crystal & space group & theory & result \\
\hline
hafnium manganese silicide (HfMnSi) & Pnma, orthorhombic & r²SCAN & rms displacement of Si along the a axis at 298 K 0.064 Å; rms vibrational amplitude of Si in the b direction at 298 K 0.061 Å; root mean square atomic displacement (Si, ∥ c, 298 K) 0.069 Å \\
GaOSbSr & P63mc, hexagonal & r²SCAN & root mean square atomic displacement (Sr, ∥ c, 298 K) 0.103 Å; 298 K rms displacement ⟨u_⊥c²⟩^(1/2) of strontium atoms 0.098 Å; root mean square atomic displacement (Ga, ∥ c, 298 K) 0.096 Å; 298 K rms displacement ⟨u_⊥c²⟩^(1/2) of gallium atoms 0.100 Å; root mean square atomic displacement (Sb, ∥ c, 298 K) 0.091 Å; 298 K rms displacement ⟨u_⊥c²⟩^(1/2) of antimony atoms 0.098 Å \\
barium indium oxide (BaIn2O4) & P21/m, monoclinic & r²SCAN & rms displacement of O along the a axis at 298 K 0.078 Å; rms vibrational amplitude of O in the b direction at 298 K 0.090 Å; root mean square atomic displacement (O, ∥ c, 298 K) 0.082 Å \\
CaO20P7Y & C2/c, monoclinic & r²SCAN & rms displacement of Ca along the a axis at 298 K 0.096 Å; rms vibrational amplitude of Ca in the b direction at 298 K 0.093 Å; root mean square atomic displacement (Ca, ∥ c, 298 K) 0.099 Å; rms displacement of Y along the a axis at 298 K 0.092 Å; rms vibrational amplitude of Y in the b direction at 298 K 0.085 Å; root mean square atomic displacement (Y, ∥ c, 298 K) 0.084 Å \\
cobalt vanadium oxide (CoVO3) & P-1, triclinic & r²SCAN+U & rms displacement of Co along the a axis at 298 K 0.066 Å; rms vibrational amplitude of Co in the b direction at 298 K 0.069 Å; root mean square atomic displacement (Co, ∥ c, 298 K) 0.072 Å; rms displacement of V along the a axis at 298 K 0.061 Å; rms vibrational amplitude of V in the b direction at 298 K 0.061 Å; root mean square atomic displacement (V, ∥ c, 298 K) 0.064 Å \\
barium magnesium zinc sulfide (BaMgZnS3) & Cmcm, orthorhombic & r²SCAN & rms displacement of Zn along the a axis at 298 K 0.094 Å; rms vibrational amplitude of Zn in the b direction at 298 K 0.100 Å; root mean square atomic displacement (Zn, ∥ c, 298 K) 0.100 Å; rms displacement of S along the a axis at 298 K 0.097 Å; rms vibrational amplitude of S in the b direction at 298 K 0.100 Å; root mean square atomic displacement (S, ∥ c, 298 K) 0.097 Å \\
lanthanum(III) hypophosphite & P-1, triclinic & r²SCAN & rms displacement of La along the a axis at 298 K 0.096 Å; rms vibrational amplitude of La in the b direction at 298 K 0.095 Å; root mean square atomic displacement (La, ∥ c, 298 K) 0.107 Å; rms displacement of H along the a axis at 298 K 0.201 Å; rms vibrational amplitude of H in the b direction at 298 K 0.209 Å; root mean square atomic displacement (H, ∥ c, 298 K) 0.203 Å \\
AsCd2P3Sn2 & C2, monoclinic & r²SCAN+rVV10 & rms displacement of Cd along the a axis at 298 K 0.127 Å; rms vibrational amplitude of Cd in the b direction at 298 K 0.126 Å; root mean square atomic displacement (Cd, ∥ c, 298 K) 0.124 Å; rms displacement of Sn along the a axis at 298 K 0.097 Å; rms vibrational amplitude of Sn in the b direction at 298 K 0.104 Å; root mean square atomic displacement (Sn, ∥ c, 298 K) 0.102 Å \\
intermetallic GdCoGa2 & Cmmm, orthorhombic & r²SCAN & rms displacement of Gd along the a axis at 298 K 0.091 Å; rms vibrational amplitude of Gd in the b direction at 298 K 0.085 Å; root mean square atomic displacement (Gd, ∥ c, 298 K) 0.092 Å; rms displacement of Co along the a axis at 298 K 0.087 Å; rms vibrational amplitude of Co in the b direction at 298 K 0.070 Å; root mean square atomic displacement (Co, ∥ c, 298 K) 0.090 Å \\
Y2B3C2 & Cmmm & r²SCAN & rms displacement of C along the a axis at 298 K 0.076 Å; rms vibrational amplitude of C in the b direction at 298 K 0.058 Å; root mean square atomic displacement (C, ∥ c, 298 K) 0.077 Å \\
C4H14F2N2O10P2U2 & P-1 & r²SCAN+rVV10 & rms displacement of F along the a axis at 298 K 0.186 Å; rms vibrational amplitude of F in the b direction at 298 K 0.109 Å; root mean square atomic displacement (F, ∥ c, 298 K) 0.157 Å \\
yttrium magnesium chromium sulfide (YMgCrS4) & Imma, orthorhombic & r²SCAN & rms displacement of Y along the a axis at 298 K 0.105 Å; rms vibrational amplitude of Y in the b direction at 298 K 0.089 Å; root mean square atomic displacement (Y, ∥ c, 298 K) 0.102 Å; rms displacement of Mg along the a axis at 298 K 0.096 Å; rms vibrational amplitude of Mg in the b direction at 298 K 0.109 Å; root mean square atomic displacement (Mg, ∥ c, 298 K) 0.099 Å \\